KLiCu2Br4 (#23), (001) surface, 12.5-Å-thick slab by PBEsol+D3(BJ) (remark: doubtful: it includes the strain energy of another functional's geometry) => surface energy 0.24 J/m2
Cu7Si (Fm-3m) by hybrid DFT (HSE06) => density of states within about 0.4 eV of the Fermi level 0.185 states/eV per atom
ZrRuCo2B (P4/mmm), neutral Ru-on-Co antisite, 30-atom cell by r2SCAN+rVV10 => density of states within about 0.4 eV of the Fermi level 0.331 states/eV per atom, spin polarisation near the Fermi level -41.73 %, net spin moment of the cell 6.964 μB, largest spin moment on one atom 0.906 μB
lanthanum lutetium oxide (#12) by DFT (PBEsol) => bulk modulus 132 GPa
Ti4InSiC2 (#187) by SevenNet-0 (machine-learned potential) => bulk modulus 147 GPa
rock-salt lead monoselenide (#225), Ru atom occupying a Pb lattice site, 1 out of 16 by DSH => calculated gap between filled and empty levels 0.394 eV
niobium diarsenide (#12), W atom occupying a Nb lattice site, 1 out of 16 by DFT (PBEsol) (remark: doubtful) => substitution energy 1.30 eV
Co3AlSi5 (#15), (100) surface, 11.4-Å-thick slab by DFT (r2SCAN) => density of states within about 0.2 eV of the Fermi level 0.451 states/eV per atom
Y2ScAlN4 (#82), O atom occupying a N lattice site, with 6.25% oxygen by DFT (PBEsol) (remark: doubtful: the moment doesn't fit the electron count, so bands are partly filled on this k-mesh) => net spin moment of the cell 0.700 μB, largest spin moment on one atom 0.061 μB
cubic perovskite BaNbO3 by HSE12s (remark: doubtful: the k-mesh, or the interpolation on it, may be too coarse) => density of states within about 0.4 eV of the Fermi level 0.263 states/eV per atom
Ga2Al4P5Se (Cm), close pair by DFT (r2SCAN) => lattice constant a 13.57 Å, lattice constant b 7.787 Å, lattice constant c 11.67 Å, shortest distance between the two Se atoms 3.944 Å
Rb2Li4Br5Cl (#5) by hybrid DFT (HSE06) => energy of formation -1.82 eV/atom
InSb-IV (Cmcm), S substituting for Sb (6-fold site), 1 in 12 by r2SCAN-L (remark: doubtful: it includes the strain energy of another functional's geometry) => substitution energy -0.95 eV
MgTiIrGa (#216) by MACE-MPA-0+D3(BJ) (machine-learned potential) => lowest optical phonon at the zone centre (negative if imaginary) 155.0 cm⁻¹
Mg2Zn2Sn3HgTe8 (C2) by hybrid DFT (HSE06) => calculated band gap 0.80 eV
Sr2RuGa3 (#194) by HSE03 => density of states within about 0.4 eV of the Fermi level 0.498 states/eV per atom
Pd4Au2Cu5 (#12), (100) surface, 12.8-Å-thick slab by hybrid DFT (HSE06) (remark: doubtful) => density of states within about 0.2 eV of the Fermi level 0.241 states/eV per atom
TaNbMnB4 (#44), (010) surface, 8.0-Å-thick slab by MACE-MPA-0 (machine-learned potential) => surface energy 2.81 J/m2
Cd2HgZn3Se6 (P3m1), neutral H interstitial, 36-atom cell by DFT (r2SCAN) (remark: doubtful: the moment doesn't fit the electron count, so bands are partly filled on this k-mesh) => net spin moment of the cell 0.778 μB, largest spin moment on one atom 0.126 μB
CaLa2Zn (#99), (110) surface, 12.9-Å-thick slab by hybrid DFT (HSE06) (remark: doubtful: it includes the strain energy of another functional's geometry) => surface energy 0.66 J/m2
hexagonal yttrium indate (#185), Ru atom occupying an In lattice site, 1 out of 6 by r2SCAN+D3(BJ)-ATM (remark: doubtful: it includes the strain energy of another functional's geometry) => substitution energy 3.49 eV
Cd2MnSbO6 (#12) by PBEsol+DMFT (remark: not the ground state) => largest lasting moment of a d shell in the paramagnet 3.904 μB, largest instantaneous moment of a d shell 3.981 μB
Fe4MnSi7 (#12), dopants far apart by DFT (r2SCAN) => shortest distance between the two Mn atoms 3.152 Å
Ca2ScCu9 (#12), (100) surface, 4.1-Å-thick slab by DFT (r2SCAN) => calculated band gap 0.00 eV